WC predicts that Ag5Al2 (P-1) has a DOS within ~0.4 eV of EF of 0.276 states/eV per atom.
r2SCAN meta-GGA predicts that Ge substituting for Sn (8-fold site) in In5Ga2Sn4 (C2/m) (1 in 12) has a DOS within ~0.4 eV of EF of 0.442 states/eV per atom.
r2SCAN meta-GGA predicts that a neutral Co-on-Fe antisite in Mn2Fe2Co (I4/mmm) (25-atom cell) has a DOS within ~0.4 eV of EF of 0.547 states/eV per atom, a spin polarisation in the vicinity of the Fermi level of 29.50 %, a total spin moment ms of the cell of 49.41 μB and a maximum atom-resolved spin moment of 3.099 μB.
rMS-RPBEl predicts that ScTeSe (Cmcm) has a DOS within ~0.4 eV of EF of 0.229 states/eV per atom.
r2SCAN+SOC predicts that beta-NbPt3 has a DOS within ~0.4 eV of EF of 0.487 states/eV per atom.
DFT (PBEsol) gives Ga substituting for Pt (next to 3 Cu and 9 Pt) in Pt6Pd2Cu (P-6m2) (16.7% Ga) a DOS within ~0.4 eV of EF of 1.089 states/eV per atom.
rVV10 predicts that a neutral sulfur vacancy defect (VS) (next to 1 Ta and 2 Ti) in S6SnTaTi (Cm) (27-atom cell) has a DOS within ~0.4 eV of EF of 0.315 states/eV per atom.
r2SCAN meta-GGA predicts that iron at the chromium position (FeCr) in Al2C2CrZr3 (P3m1) (1 in 4) has a DOS within ~0.4 eV of EF of 0.392 states/eV per atom, a spin polarisation in the vicinity of the Fermi level of 4.21 %, a total spin moment ms of the cell of 7.674 μB and a maximum atom-resolved spin moment of 2.408 μB.
MS1 predicts that IrCuAl (I4mm) has a DOS within ~0.4 eV of EF of 0.352 states/eV per atom.
r2SCAN+SOC predicts that vanadium at the titanium position in HfSiTi (P31m) (1 in 9) has a DOS within ~0.4 eV of EF of 0.536 states/eV per atom.
optB88-vdW gives neutral antisite yttrium on the aluminum sublattice (YAl) in Al3PtSi2Y3 (P-62m) (27-atom cell) a DOS within ~0.4 eV of EF of 0.428 states/eV per atom.
OFR2 predicts that Mg2ScAu4Al (R-3m) has a DOS within ~0.4 eV of EF of 0.375 states/eV per atom.
HSE12s gives titanium at the vanadium position (Ti(V)) in MnMoV2 (Fm-3m) (6.25% Ti) a DOS within ~0.4 eV of EF of 0.617 states/eV per atom.
HISS predicts that N2OZr6 (Pnnm) has a DOS within ~0.4 eV of EF of 0.462 states/eV per atom.
r2SCAN+SOC gives indium at the aluminum position (InAl) in AlNY3 (Pm-3m) (1 in 8) a DOS within ~0.4 eV of EF of 0.378 states/eV per atom.
BEEF-vdW predicts that the neutral hydrogen interstitial (H(i)) in In3Te (R-3m) (28-atom cell) has a DOS within ~0.4 eV of EF of 0.397 states/eV per atom.
HSE06 hybrid DFT predicts that neutral antisite tungsten on the tantalum sublattice (WTa) in Mo5TaW2 (I4/mmm) (32-atom cell) has a DOS within ~0.4 eV of EF of 0.381 states/eV per atom.
optPBE-vdW predicts that HfZrIrGa3 (R3m) has a DOS within ~0.4 eV of EF of 0.646 states/eV per atom.
DFT (PBEsol) predicts that Mn2Ag2AsS6 (C2/m) (remark: not the ground state) has a DOS within ~0.4 eV of EF of 0.531 states/eV per atom, a spin polarisation in the vicinity of the Fermi level of -55.79 % and a maximum atom-resolved spin moment of 1.663 μB.
r2SCAN meta-GGA gives neutral antisite rhodium on the indium sublattice (RhIn) in In2IrRh (P4/mmm) (32-atom cell) a DOS within ~0.4 eV of EF of 0.489 states/eV per atom.
TPSS gives a neutral tin vacancy defect (VSn) (site 2 of 3) in Ca2CoSn8 (P4/mmm) (33-atom cell) a DOS within ~0.4 eV of EF of 0.505 states/eV per atom.
HSE06 hybrid DFT predicts that Au4Ga4NiPd3Pt4 (I4mm) has a DOS within ~0.4 eV of EF of 0.221 states/eV per atom and an energy relative to the composition-weighted average of PtPdAuGa and PtNiAuGa in their P4mm forms of 9.604 meV/atom.
EV93 gives a neutral gold self-interstitial (Au(i)) in AuLa2Pd4Sb3 (P-4m2) (30-atom cell) a DOS within ~0.4 eV of EF of 0.438 states/eV per atom.
r2SCAN meta-GGA gives gadolinium at the titanium position (GdTi) in CTi2 (I4_1/amd) (1 in 16) a DOS within ~0.4 eV of EF of 0.523 states/eV per atom, a spin polarisation in the vicinity of the Fermi level of -0.20 %, a total spin moment ms of the cell of 7.483 μB and a maximum atom-resolved spin moment of 6.892 μB.